Ti₃Cu₂O₈ in #12 was studied in r2SCAN, where its maximum phonon wavenumber equals 734 cm-1, its frequency of the uppermost LO branch as q → 0 equals 726 cm-1, its mean vibrational frequency equals 367 cm-1, its equivalent Debye temperature for the first phonon frequency moment equals 704 K, its largest phonon band gap equals 0 cm-1 and its zero-point vibrational energy (ZPVE) equals 68.2 meV/atom.

Pd₂Ca₂Ge in #43 was studied in r2SCAN, where its phonon cutoff energy equals 31 meV.

PuK₂Cl₅ in #62 was studied in r2SCAN+rVV10 (remark: without LO-TO splitting), where its maximum zone-center phonon frequency (no LO-TO splitting) equals 253 cm-1.

Within r2SCAN, Ag₂Sc in #139 is found to have a vibrational free energy at 50 K of 24 meV/atom, a vibrational free energy at 100 K of 19 meV/atom, a vibrational free energy at 200 K of -4 meV/atom, a vibrational free energy at 298 K of -39 meV/atom, a vibrational free energy at 600 K of -189 meV/atom and a vibrational free energy at 1000 K of -448 meV/atom.